Calculations on AlCl3 adsorbed on a full inhibitor layer of (dimethylamino)trimethylsilane (bound by SiMe3(NMe2) → SiC5H14N* + ½ H2; 2.0 per nm²) on bare Mo(110) (1.54 nm² cell) with transition-state theory on optB88-vdW//r2SCAN+rVV10 (remark: not checked against measurements; the inhibitors move aside, over an unknown barrier; with estimated vibrations) yield a Arrhenius activation energy of molecular desorption (250 °C) of 1.91 eV, a log10 of the rate constant of molecular desorption in s⁻¹ (150 °C) of -5.8, a log10 of the rate constant of molecular desorption in s⁻¹ (250 °C) of -1.5 and a log10 of the rate constant of molecular desorption in s⁻¹ (350 °C) of 1.5.